- Ta24W7Cu [Fm-3m]: DFT-r2SCAN magnetic moment 0.00 μ_B/atom
- aluminum molybdenum oxide AlMoO₄ [Cmmm, no. 65]: DFT-r2SCAN magnetic moment 0.00 μ_B/atom
- Nd₈P₄S₃ [C2/m, no. 12]: r2SCAN+rVV10 (remark: 4f moments left out) magnetic moment 0.00 μ_B/atom
- Ge₃₂NbSi₃₁ [P4̄3m, no. 215]: DFT-r2SCAN (remark: the magnetic order is undecided) magnetic moment 0.02 μ_B/atom